DFT results

At the PBEsol + transition-state theory with r²SCAN vibrations level, Si_Hf-V_Hf pair in hafnium monosilicide (Pnma, orthorhombic) (remark: the same calculation in r2SCAN missed its lab check on diffusion in compounds; a lower path may exist) shows a log10 D<sub>d</sub> ∥ a (defect diffusivity in cm²/s, T = 300 °C) of -34.8.
At the DFT-r2SCAN level, ZB AlN containing germanium dopants on 12.5% of cation sites and compensating cation vacancies at a site fraction of 4.17% (0 GPa, Al<sub>40</sub>Ge<sub>6</sub>N<sub>48</sub> quasirandom supercell, single configuration) (remark: not checked against measurements) shows an a-axis length of 4.382 Å.
At the scalar-relativistic ωB97M-V level, an isolated pair of neutral Ar and Au atoms (lowest electronic state found, relative to the separate atoms) (remark: not checked against measurements) shows an interaction potential at an internuclear distance of 2.2 Å of 1.131 eV, an interaction potential at an internuclear distance of 2.4 Å of 0.547 eV, an interaction potential at an internuclear distance of 2.6 Å of 0.259 eV, an interaction potential at an internuclear distance of 2.8 Å of 0.111 eV and an interaction potential at an internuclear distance of 3 Å of 0.035 eV.
At the PBEsol on rescaled r²SCAN geometries level, an isolated 0.44 nm thick (11-20) slab of tungsten carbide (P-6m2, hexagonal) (d = 3 ML, current parallel to [1-100], T = 300 K) (remark: not checked against measurements; functionals differ widely on its moments) shows a ballistic conductance divided by width (G<sub>b</sub>/W) of 3.93 G₀/nm, a G<sub>ballistic</sub>/A of 0.699 ×10¹⁵ S/m², a ballistic conductance per unit area relative to bulk of 2.31 and a fraction of bulk conductivity at the same constant scattering time of 1.44.
At the rev-vdW-DF2 level, solid Ti2(C4H10Se2)Cl8 (C4H10Se2 has SMILES CC[Se][Se]CC) (molecular solid, space group P3121, 3 formula units in the primitive cell) (remark: this method missed its lab check on differences between like compounds; this functional's sublimation energies depend on the pseudopotentials) shows a static-lattice sublimation energy of 143.1 kJ mol⁻¹, a heat of sublimation at 298 K of 138.9 kJ mol⁻¹, a crystal dissociation energy into unrelaxed monomers of 150.3 kJ mol⁻¹ and a conformational energy change from the in-crystal to the relaxed gas-phase geometry of -7.2 kJ mol⁻¹.
At the HSE06 on r²SCAN geometries level, an O atom (bonded to 1 In and 2 Zn at 1.87 to 2.07 Å) in low-density a-InGaZnO<sub>4</sub> (ρ = 5.53 g/cm³) (defect-free, melt-quenched sample 8) (remark: such values missed their lab check; a learned potential made the glass) shows a ¹⁷O C_Q of 3.46 MHz.
At the transition-state theory on RPBE level, a single Al adatom on θ-TaN(0001), with a full layer of NH in the places of the next N (remark: the same calculation in r2SCAN+rVV10 missed its lab check on barriers; an idealized termination; the prefactor is assumed, and may be tenfold off) shows a surface-diffusion hop rate per path, lowest-barrier direction, 25 °C of 3.1 s⁻¹, a surface-diffusion hop rate per path, lowest-barrier direction, 100 °C of 1100 s⁻¹, a surface-diffusion hop rate per path, lowest-barrier direction, 250 °C of 1.1e+06 s⁻¹ and a surface-diffusion hop rate per path, lowest-barrier direction, 400 °C of 5e+07 s⁻¹.
According to harmonic transition-state theory on RPBE//rev-vdW-DF2, the reaction Ru(EtCp)2* → Ru(cyclo[C(CHCH3)CHCHCHCH])(EtCp)* + H* on Ru(0001) precovered with 3.8 NH per nm² (slab cell with a surface area of 1.59 nm²) (remark: any barrier to entering the layer is left out; may be too fast, as any rise to the separated fragments isn't counted) has a base-10 logarithm of the reaction probability per incident gas molecule at 300 °C, if not blocked by the layer of -21.8.
According to CCSD(T)//ωB97X-D3(BJ), the electron-induced ionization and fragmentation of an isolated Co(OAc) molecule into atomic cobalt and a rearranged OAc⁺ ion (2 outgoing electrons) (remark: not checked against measurements; spin-contaminated) has a minimum energy thermochemically required for the reaction at 0 K of 11.68 eV.
According to RPBE//r²SCAN+rVV10, the etch step (*Si)2(*SiF)SiF + ClF(g) → (*Si)(*SiF)SiF2 + *SiCl (ClF breaking the Si-Si back bond) on fluorine-passivated Si(100)-2×1 surface with one fluorine atom on each dimer atom (A<sub>cell</sub> = 1.18 nm²) (remark: not checked against measurements) has an adsorption energy of the pre-reaction complex (negative if exothermic) of 0.18 eV and a reaction energy from separated reactants to product of -2.87 eV.
According to r²SCAN+rVV10, a substrate-free Hf<sub>0.5</sub>Zr<sub>0.5</sub>O<sub>2</sub> film 5 cation layers thick, cut parallel to the (111) plane of the monoclinic P21/c crystal (2×1 slab model, Hf and Zr on alternating atomic planes, nothing adsorbed) (remark: not checked against measurements) has a longitudinal surface stress along the 14.59 Å edge of the surface cell (negative if compressive) of 4.61 N/m, an in-plane surface stress normal to the 14.59 Å lattice vector (positive = tensile) of 1.89 N/m and an absolute in-plane shear surface stress parallel to the 14.59 Å cell edge of 1.42 N/m.
According to DFT-r2SCAN, aluminum nitride (P6<sub>3</sub>mc, hexagonal) (wurtzite, (11-20)[0001] shear, all other stress components relaxed) (remark: on a k-mesh that may miss the band edges) has a calculated bandgap under a shear strain of 17.5% of 4.15 eV, a calculated bandgap under a shear strain of 21% of 3.93 eV and a calculated bandgap under a shear strain of 24.5% of 3.72 eV.